First-principles data

crystal & symmetry & method & remark & ΔE$_f$ [eV per atom] & measured \\
\hline
HfSe$_5$ & No. 63 & SCAN+rVV10 & - & -0.73 & - \\
HfZrMoIr & No. 99 & LDA & doubtful: it includes the strain energy of another functional's geometry & -0.48 & - \\
YNi$_4$Cu & No. 216 & HSE06 & - & -0.21 & - \\
LiReO$_4$ & No. 82 & AM05 & doubtful: it includes the strain energy of another functional's geometry & -1.85 & LiReO4 (phase not stated): formation enthalpy -253.4 kcal/mol, or -1.831 eV/atom (298 K) \\
Nb2InB2 & Cmmm & r2SCAN & - & -0.46 & - \\
InAl$_2$Se$_3$ & No. 12 & rVV10 & - & -0.62 & - \\
MgCd$_3$OTe$_3$ & No. 6 & LDA & doubtful: it includes the strain energy of another functional's geometry & -0.59 & - \\
TiRuW$_2$N$_4$ & No. 25 & optPBE-vdW & doubtful: it includes the strain energy of another functional's geometry & -0.47 & - \\
ordered In$_{0.4}$Al$_{0.6}$P & No. 166 & r2SCAN & - & -0.24 & - \\
CdAu2F8 & C2/m & BEEF-vdW & - & -1.46 & - \\
Gd$_3$GaO & No. 221 & r2SCAN & not the ground state & -1.46 & - \\
SrCaBiSbO6 & R3 & PBEsol & - & -2.10 & - \\
MnCuPt$_8$ & No. 83 & r2SCAN & not the ground state & -0.22 & - \\
Zr2Zn3Ge & Pmm2 & PBEsol & - & -0.44 & - \\
TaTi2C3 & P4/nmm & LDA & doubtful: it includes the strain energy of another functional's geometry & -0.87 & - \\
ordered Mg$_{0.25}$Hg$_{0.5}$Zn$_{0.25}$Se & No. 160 & PET-OMAD-S (machine-learned potential) & - & -0.55 & - \\
Ga$_5$BN$_6$ & No. 156 & r2SCAN+SOC & - & -0.56 & - \\
Cs$_2$SCl$_4$IBr & No. 107 & r2SCAN & - & -1.14 & - \\
Ti2W & P-3m1 & rev-vdW-DF2 & - & -0.01 & - \\
Pb$_5$Si$_2$C & No. 35 & PBEsol & - & 0.49 & - \\
InAu2Sb & R-3m & PBEsol & - & -0.08 & - \\
Na$_2$SnCl$_6$ & No. 162 & LDA & doubtful: it includes the strain energy of another functional's geometry & -1.47 & - \\
Mg2GeZnO4 & Pmm2 & RPA@r2SCAN & doubtful: it includes the strain energy of another functional's geometry & -2.00 & - \\
ScPt$_5$P & No. 123 & r2SCAN & - & -0.92 & - \\
La$_2$S$_2$Te & No. 71 & HSE06 & - & -2.22 & - \\
BePb$_2$SnTe$_4$ & No. 10 & PBEsol & - & -0.15 & - \\
Ba$_2$RuRhPb$_2$ & No. 115 & AM05+SOC & doubtful: it includes the strain energy of another functional's geometry & -0.19 & - \\
Cd$_2$GeTe$_4$ & No. 82 & SCAN & doubtful: it includes the strain energy of another functional's geometry & -0.28 & - \\
Cd$_3$Mg$_3$S$_5$Te & No. 156 & r2SCAN & - & -1.16 & - \\
IrNiGe & No. 129 & AM05 & - & -0.20 & - \\
Hf$_2$N$_2$S & No. 194 & PET-OMAD-S (machine-learned potential) & - & -1.90 & - \\
In$_2$S$_2$Te & No. 109 & LDA & - & -0.49 & - \\